Relaxed structures from a DFT study of interstitial Mg at the perfect 60° dislocation in Si (Fd-3m)

They can include metastable forms and reference structures, such as a clean host or a free molecule. Learned potentials proposed many of the starting structures, and made any amorphous part.

The defect in the dipole's cell (MgSi576, charge +2), relaxed in r2SCAN:
577
Lattice="18.2425 -18.9558 -1.0481 21.6862 18.9558 0.6063 0 0 15.3992" pbc="T T T"
Si 23.819 -0.399 -0.186
Si 25.962 0.449 -0.177
Si 17.621 -2.761 -0.061
Si 19.826 -16.201 0.009
Si 22.111 -15.404 0.022
Si 15.473 -3.597 0.007
Si 22.084 -3.565 -0.032
Si 24.287 -2.735 0.004
Si 15.496 -15.425 0.066
Si 15.641 -13.075 0.135
Si 22.273 -13.036 0.071
Si 24.547 -12.276 0.112
Si 17.847 -12.247 0.088
Si 17.889 -9.889 0.106
Si 24.587 -9.882 0.109
Si 20.1 -9.087 0.082
Si 13.498 -6.829 0.145
Si 20.041 -6.724 0.05
Si 26.825 -6.663 0.126
Si 15.639 -5.949 0.087
Si 22.252 -5.929 0.05
Si 11.297 -3.178 0.143
Si 13.541 -9.147 0.175
Si 26.845 -9.089 0.168
Si 29.091 -5.809 0.184
Si 29.033 -3.365 0.181
Si 11.341 -9.873 0.343
Si 10.891 -0.931 0.331
Si 31.604 -2.644 0.381
Si 9.127 -6.141 0.481
Si 38.804 -0.426 0.513
Si 32.256 -0.3 0.453
Si 34.539 0.41 0.515
Si 6.912 -6.782 0.603
Si 9.142 -3.856 0.587
Si 34.962 2.745 0.734
Si 4.991 -2.748 0.755
Si 30.787 3.865 0.925
Si 33.029 6.777 0.883
Si 5.436 -0.413 0.968
Si 7.71 0.308 1.038
Si 1.153 0.412 0.973
Si 30.811 6.15 1.006
Si 8.4 2.618 1.133
Si 28.596 9.868 1.141
Si 29.052 0.915 1.192
Si 28.635 3.17 1.345
Si 10.841 3.286 1.342
Si 10.84 5.74 1.296
Si 26.437 6.815 1.334
Si 13.088 9.053 1.316
Si 26.399 9.135 1.304
Si 24.303 13.066 1.348
Si 17.676 5.91 1.432
Si 24.294 5.936 1.392
Si 13.093 6.628 1.36
Si 19.887 6.707 1.43
Si 19.838 9.069 1.4
Si 15.344 9.854 1.373
Si 22.048 9.875 1.375
Si 15.398 12.249 1.373
Si 22.098 12.234 1.394
Si 17.671 13.013 1.412
Si 24.459 15.416 1.417
Si 15.62 2.724 1.495
Si 22.304 2.748 1.541
Si 17.827 3.545 1.514
Si 24.453 3.583 1.475
Si 17.844 15.38 1.466
Si 20.127 16.187 1.475
Si 13.973 -0.457 1.674
Si 20.535 -0.414 1.724
Si 16.112 0.388 1.663
Si 22.713 0.407 1.735
Si 27.179 -0.29 1.767
Si 18.764 -15.398 1.946
Si 18.747 -3.569 1.881
Si 14.374 -2.807 1.926
Si 20.929 -2.76 1.873
Si 16.528 -16.235 1.971
Si 18.931 -13.038 2.002
Si 21.169 -12.239 1.997
Si 21.216 -9.872 2.006
Si 16.796 -9.096 2.037
Si 23.454 -9.085 2.023
Si 16.734 -6.743 2.012
Si 23.41 -6.706 1.987
Si 18.918 -5.929 1.968
Si 25.645 -5.891 2.028
Si 12.362 -3.906 2.047
Si 25.523 -3.508 1.95
Si 27.758 -2.603 2.031
Si 14.581 -12.257 2.068
Si 14.612 -9.921 2.096
Si 27.971 -9.928 2.113
Si 30.229 -6.631 2.147
Si 12.435 -6.188 2.123
Si 32.519 -5.895 2.244
Si 10.237 -9.159 2.306
Si 32.666 -3.511 2.33
Si 35.007 -2.759 2.349
Si 31.184 0.719 2.28
Si 10.229 -6.859 2.367
Si 35.512 -0.428 2.444
Si 8.124 -2.951 2.547
Si 37.781 0.384 2.455
Si 5.865 -5.964 2.552
Si 5.938 -3.638 2.648
Si 33.967 3.623 2.674
Si 10.845 -0.898 2.776
Si 31.765 2.944 2.772
Si 34.061 5.952 2.777
Si 2.193 -0.4 2.899
Si 4.481 0.404 2.937
Si 8.567 -0.67 2.959
Si 4.954 2.741 2.994
Si 29.714 6.837 2.982
Si 29.698 9.139 3.038
Si 7.3 3.462 3.06
Si 7.418 5.853 3.094
Si 27.55 6.053 3.241
Si 9.707 6.593 3.198
Si 11.96 9.89 3.221
Si 25.309 9.933 3.224
Si 12.148 2.623 3.322
Si 14.285 5.874 3.306
Si 16.519 6.689 3.344
Si 23.189 6.726 3.317
Si 16.484 9.068 3.309
Si 23.137 9.08 3.292
Si 18.722 9.855 3.324
Si 18.778 12.223 3.335
Si 25.345 12.259 3.258
Si 21.017 13.026 3.33
Si 25.552 2.8 3.418
Si 14.394 3.492 3.384
Si 21.172 3.558 3.447
Si 27.638 3.728 3.376
Si 21.005 5.916 3.361
Si 21.194 15.385 3.39
Si 23.437 16.218 3.371
Si 12.689 0.305 3.503
Si 18.99 2.748 3.461
Si 17.22 -0.424 3.629
Si 19.383 0.401 3.622
Si 23.919 -0.392 3.683
Si 26.083 0.492 3.693
Si 22.098 -3.558 3.816
Si 17.63 -2.766 3.796
Si 24.312 -2.739 3.844
Si 19.825 -16.198 3.86
Si 15.474 -15.428 3.903
Si 22.107 -15.396 3.871
Si 22.272 -13.03 3.92
Si 17.844 -12.25 3.936
Si 20.1 -9.086 3.93
Si 20.045 -6.721 3.897
Si 15.639 -5.955 3.942
Si 22.257 -5.924 3.898
Si 15.484 -3.601 3.852
Si 11.22 -2.998 3.857
Si 15.634 -13.074 3.973
Si 24.545 -12.27 3.959
Si 17.888 -9.89 3.955
Si 24.589 -9.878 3.957
Si 26.845 -9.082 4.017
Si 13.511 -6.87 4.049
Si 26.833 -6.657 3.973
Si 29.083 -5.77 4.035
Si 29.077 -3.322 3.992
Si 13.544 -9.18 4.054
Si 11.339 -9.901 4.198
Si 31.497 -2.633 4.201
Si 32.074 -0.304 4.216
Si 9.136 -6.095 4.319
Si 34.414 0.414 4.329
Si 6.923 -6.755 4.446
Si 9.135 -3.797 4.411
Si 38.811 -0.432 4.367
Si 5.016 -2.749 4.622
Si 34.932 2.738 4.564
Si 33.018 6.747 4.738
Si 1.138 0.418 4.817
Si 30.802 3.788 4.776
Si 5.537 -0.424 4.859
Si 30.805 6.087 4.863
Si 7.88 0.288 4.976
Si 8.433 2.624 4.994
Si 28.599 9.893 4.986
Si 26.423 6.859 5.13
Si 26.395 9.169 5.126
Si 10.856 3.295 5.2
Si 10.846 5.744 5.151
Si 24.295 5.944 5.238
Si 13.096 6.631 5.211
Si 13.089 9.056 5.167
Si 15.344 9.855 5.225
Si 22.049 9.874 5.225
Si 15.397 12.247 5.227
Si 22.1 12.235 5.246
Si 24.309 13.06 5.209
Si 15.61 2.724 5.342
Si 28.718 2.983 5.321
Si 24.442 3.591 5.329
Si 17.672 5.907 5.283
Si 19.885 6.704 5.283
Si 19.837 9.069 5.251
Si 17.669 13.011 5.262
Si 17.842 15.376 5.318
Si 24.474 15.415 5.281
Si 20.123 16.184 5.323
Si 22.297 2.753 5.384
Si 17.824 3.54 5.365
Si 13.842 -0.502 5.497
Si 16.008 0.377 5.497
Si 20.545 -0.415 5.557
Si 22.708 0.411 5.55
Si 18.754 -3.573 5.733
Si 20.936 -2.761 5.719
Si 27.244 -0.32 5.679
Si 16.512 -16.232 5.812
Si 18.755 -15.402 5.794
Si 21.166 -12.242 5.848
Si 23.41 -6.71 5.836
Si 18.926 -5.93 5.818
Si 12.29 -3.737 5.81
Si 25.531 -3.514 5.797
Si 14.376 -2.81 5.763
Si 18.926 -13.042 5.852
Si 14.598 -12.273 5.923
Si 21.214 -9.874 5.856
Si 16.801 -9.094 5.887
Si 23.452 -9.089 5.873
Si 16.743 -6.741 5.862
Si 12.386 -6.062 5.938
Si 25.644 -5.895 5.875
Si 27.776 -2.639 5.86
Si 14.63 -9.947 5.955
Si 27.972 -9.921 5.96
Si 30.228 -6.62 5.985
Si 10.24 -9.143 6.145
Si 32.516 -5.874 6.088
Si 32.645 -3.484 6.122
Si 10.221 -6.84 6.206
Si 34.99 -2.754 6.188
Si 35.471 -0.419 6.248
Si 31.37 0.661 6.225
Si 37.758 0.387 6.286
Si 5.882 -5.958 6.407
Si 8.185 -2.951 6.42
Si 29.091 0.881 6.397
Si 5.982 -3.628 6.513
Si 34.005 3.628 6.534
Si 31.82 2.94 6.636
Si 34.077 5.954 6.63
Si 2.171 -0.396 6.728
Si 4.44 0.416 6.747
Si 4.953 2.746 6.835
Si 29.708 6.85 6.815
Si 8.769 -0.727 6.916
Si 7.299 3.477 6.9
Si 7.417 5.864 6.938
Si 29.702 9.15 6.877
Si 9.707 6.601 7.046
Si 27.571 3.895 7.127
Si 27.503 6.177 7.055
Si 23.142 9.083 7.144
Si 11.96 9.901 7.07
Si 25.325 9.91 7.084
Si 25.363 12.247 7.114
Si 12.15 2.592 7.18
Si 14.391 3.482 7.237
Si 14.281 5.867 7.158
Si 21.013 5.915 7.212
Si 16.515 6.685 7.195
Si 23.196 6.731 7.167
Si 16.481 9.065 7.158
Si 18.719 9.853 7.175
Si 18.774 12.22 7.185
Si 21.012 13.023 7.179
Si 21.185 15.382 7.237
Si 23.421 16.222 7.213
Si 18.992 2.747 7.311
Si 25.558 2.797 7.251
Si 21.176 3.555 7.299
Si 17.217 -0.419 7.446
Si 12.752 0.278 7.425
Si 23.816 -0.403 7.516
Si 19.393 0.401 7.453
Si 25.952 0.447 7.5
Si 17.621 -2.761 7.637
Si 19.825 -16.201 7.708
Si 22.11 -15.403 7.721
Si 20.043 -6.724 7.749
Si 22.254 -5.928 7.747
Si 15.473 -3.597 7.706
Si 22.096 -3.563 7.664
Si 24.302 -2.739 7.68
Si 15.489 -15.429 7.764
Si 15.639 -13.078 7.833
Si 22.274 -13.035 7.77
Si 24.547 -12.274 7.81
Si 17.845 -12.249 7.787
Si 17.889 -9.89 7.805
Si 24.59 -9.879 7.807
Si 20.099 -9.087 7.78
Si 13.498 -6.831 7.844
Si 26.837 -6.655 7.819
Si 15.639 -5.949 7.786
Si 29.09 -3.312 7.834
Si 11.297 -3.178 7.842
Si 13.541 -9.149 7.873
Si 26.847 -9.081 7.866
Si 29.089 -5.764 7.882
Si 11.341 -9.877 8.041
Si 31.527 -2.624 8.033
Si 10.892 -0.93 8.03
Si 32.236 -0.323 8.141
Si 9.127 -6.141 8.181
Si 38.8 -0.426 8.21
Si 34.509 0.403 8.211
Si 6.913 -6.782 8.303
Si 9.143 -3.856 8.286
Si 34.957 2.737 8.424
Si 4.991 -2.748 8.455
Si 30.796 3.844 8.593
Si 33.028 6.773 8.577
Si 5.436 -0.413 8.667
Si 7.71 0.309 8.737
Si 1.15 0.412 8.672
Si 30.814 6.13 8.699
Si 29.038 0.917 8.841
Si 8.4 2.618 8.832
Si 28.596 9.868 8.838
Si 28.641 3.165 9.027
Si 10.841 3.287 9.041
Si 10.84 5.74 8.995
Si 26.434 6.821 9.03
Si 13.087 9.056 9.012
Si 26.398 9.139 9.006
Si 24.303 13.066 9.047
Si 17.675 5.911 9.131
Si 24.293 5.938 9.092
Si 13.092 6.63 9.059
Si 19.886 6.707 9.129
Si 19.837 9.07 9.099
Si 15.342 9.856 9.073
Si 22.048 9.875 9.074
Si 22.098 12.234 9.093
Si 15.395 12.252 9.066
Si 17.668 13.016 9.111
Si 24.458 15.417 9.116
Si 15.62 2.724 9.194
Si 22.304 2.749 9.24
Si 17.827 3.546 9.214
Si 24.453 3.585 9.167
Si 17.84 15.384 9.155
Si 20.124 16.187 9.174
Si 13.973 -0.457 9.374
Si 20.533 -0.413 9.426
Si 27.178 -0.288 9.446
Si 16.112 0.388 9.362
Si 22.709 0.408 9.431
Si 18.764 -15.398 9.645
Si 18.745 -3.57 9.578
Si 25.525 -3.508 9.637
Si 14.373 -2.807 9.625
Si 20.927 -2.761 9.563
Si 16.528 -16.234 9.667
Si 18.931 -13.038 9.701
Si 21.169 -12.239 9.696
Si 21.216 -9.872 9.705
Si 16.795 -9.097 9.735
Si 23.454 -9.085 9.721
Si 16.733 -6.744 9.711
Si 23.41 -6.706 9.683
Si 18.917 -5.929 9.665
Si 25.645 -5.891 9.716
Si 12.362 -3.906 9.746
Si 27.761 -2.602 9.677
Si 14.58 -12.259 9.766
Si 14.611 -9.923 9.794
Si 27.971 -9.927 9.808
Si 30.227 -6.628 9.826
Si 12.434 -6.188 9.821
Si 32.518 -5.898 9.943
Si 32.671 -3.513 9.921
Si 10.237 -9.161 10.003
Si 35.009 -2.758 10.044
Si 31.163 0.717 9.953
Si 10.229 -6.861 10.066
Si 35.51 -0.426 10.128
Si 8.124 -2.951 10.246
Si 37.781 0.385 10.155
Si 5.864 -5.964 10.251
Si 5.938 -3.637 10.348
Si 33.965 3.62 10.365
Si 10.845 -0.898 10.475
Si 31.763 2.936 10.456
Si 34.059 5.95 10.473
Si 2.193 -0.4 10.596
Si 4.481 0.404 10.636
Si 8.567 -0.67 10.658
Si 4.954 2.741 10.693
Si 29.715 6.834 10.669
Si 29.698 9.136 10.735
Si 7.3 3.462 10.759
Si 7.419 5.853 10.792
Si 27.549 6.06 10.938
Si 9.707 6.593 10.896
Si 11.96 9.892 10.92
Si 25.308 9.935 10.924
Si 12.148 2.623 11.021
Si 27.632 3.733 11.046
Si 14.285 5.874 11.004
Si 16.519 6.688 11.044
Si 23.188 6.727 11.016
Si 16.484 9.068 11.006
Si 23.137 9.081 10.993
Si 18.722 9.855 11.024
Si 18.778 12.223 11.032
Si 25.345 12.261 10.958
Si 21.017 13.026 11.029
Si 25.549 2.801 11.113
Si 14.394 3.492 11.083
Si 21.17 3.558 11.145
Si 21.005 5.916 11.061
Si 21.195 15.386 11.086
Si 23.437 16.218 11.07
Si 12.688 0.305 11.202
Si 18.988 2.748 11.16
Si 17.217 -0.424 11.33
Si 19.38 0.401 11.322
Si 23.915 -0.387 11.383
Si 26.084 0.492 11.369
Si 22.084 -3.56 11.51
Si 17.629 -2.767 11.494
Si 24.293 -2.737 11.515
Si 19.827 -16.197 11.558
Si 15.481 -15.423 11.601
Si 22.108 -15.396 11.57
Si 22.272 -13.03 11.619
Si 17.846 -12.249 11.634
Si 20.099 -9.086 11.628
Si 20.042 -6.722 11.595
Si 15.638 -5.956 11.641
Si 22.254 -5.926 11.593
Si 15.483 -3.602 11.551
Si 11.219 -2.998 11.556
Si 15.635 -13.07 11.671
Si 24.546 -12.271 11.657
Si 17.888 -9.889 11.653
Si 24.588 -9.878 11.655
Si 26.845 -9.086 11.714
Si 13.51 -6.871 11.748
Si 26.825 -6.66 11.664
Si 29.086 -5.798 11.733
Si 29.033 -3.349 11.653
Si 13.544 -9.181 11.752
Si 31.578 -2.659 11.848
Si 11.337 -9.901 11.896
Si 32.094 -0.266 11.892
Si 9.136 -6.096 12.018
Si 34.445 0.424 12.031
Si 6.922 -6.755 12.144
Si 9.134 -3.798 12.11
Si 38.815 -0.432 12.063
Si 5.016 -2.749 12.321
Si 34.937 2.752 12.257
Si 33.018 6.746 12.435
Si 1.141 0.418 12.516
Si 30.805 3.798 12.454
Si 5.537 -0.424 12.558
Si 30.799 6.1 12.559
Si 7.88 0.288 12.675
Si 8.433 2.624 12.693
Si 28.599 9.892 12.683
Si 10.846 5.744 12.849
Si 26.422 6.859 12.829
Si 26.394 9.17 12.827
Si 10.856 3.294 12.9
Si 24.294 5.945 12.937
Si 13.097 6.63 12.91
Si 13.09 9.054 12.862
Si 15.345 9.852 12.924
Si 22.049 9.875 12.925
Si 15.401 12.245 12.921
Si 22.1 12.235 12.945
Si 24.309 13.062 12.909
Si 15.608 2.724 13.042
Si 28.713 3.021 13.001
Si 24.441 3.59 13.026
Si 17.672 5.907 12.983
Si 19.885 6.704 12.983
Si 19.837 9.069 12.95
Si 17.673 13.009 12.961
Si 17.847 15.373 13.008
Si 24.475 15.416 12.98
Si 20.127 16.183 13.022
Si 22.295 2.755 13.084
Si 17.823 3.539 13.065
Si 13.841 -0.503 13.196
Si 16.007 0.376 13.197
Si 22.706 0.413 13.249
Si 20.543 -0.414 13.257
Si 18.751 -3.573 13.433
Si 20.932 -2.761 13.418
Si 27.24 -0.309 13.378
Si 16.516 -16.228 13.512
Si 18.758 -15.4 13.494
Si 21.167 -12.243 13.547
Si 23.397 -6.716 13.535
Si 18.926 -5.93 13.517
Si 12.289 -3.737 13.509
Si 25.435 -3.544 13.491
Si 14.376 -2.811 13.463
Si 27.671 -2.692 13.539
Si 18.927 -13.041 13.551
Si 14.603 -12.268 13.622
Si 21.211 -9.876 13.556
Si 16.802 -9.093 13.586
Si 23.45 -9.094 13.572
Si 16.742 -6.74 13.562
Si 12.386 -6.062 13.638
Si 25.636 -5.918 13.573
Si 14.629 -9.943 13.655
Si 27.971 -9.924 13.66
Si 30.234 -6.632 13.681
Mg 30.069 -1.515 13.741
Si 10.24 -9.143 13.845
Si 32.521 -5.891 13.788
Si 32.679 -3.499 13.823
Si 10.22 -6.84 13.905
Si 35.019 -2.753 13.889
Si 35.487 -0.417 13.95
Si 31.435 0.763 13.929
Si 37.772 0.39 13.985
Si 5.882 -5.958 14.106
Si 8.186 -2.951 14.119
Si 5.982 -3.629 14.212
Si 29.09 0.953 14.155
Si 34.03 3.641 14.236
Si 31.822 3.038 14.349
Si 34.079 5.967 14.332
Si 2.172 -0.396 14.428
Si 4.441 0.416 14.446
Si 4.953 2.746 14.535
Si 29.708 6.854 14.515
Si 8.769 -0.727 14.616
Si 7.3 3.477 14.6
Si 7.417 5.863 14.637
Si 29.7 9.155 14.576
Si 9.707 6.599 14.745
Si 27.57 3.89 14.836
Si 27.504 6.176 14.753
Si 23.142 9.083 14.843
Si 11.963 9.889 14.769
Si 25.325 9.91 14.784
Si 25.363 12.247 14.814
Si 12.15 2.592 14.88
Si 14.39 3.481 14.937
Si 14.282 5.866 14.857
Si 21.013 5.914 14.912
Si 16.515 6.683 14.895
Si 23.196 6.73 14.867
Si 16.482 9.063 14.858
Si 18.719 9.852 14.874
Si 18.776 12.219 14.885
Si 21.013 13.022 14.879
Si 21.187 15.382 14.937
Si 23.422 16.223 14.913
Si 18.992 2.747 15.01
Si 25.554 2.798 14.951
Si 21.175 3.555 15
Si 17.216 -0.419 15.145
Si 12.751 0.278 15.125
Si 19.392 0.4 15.153
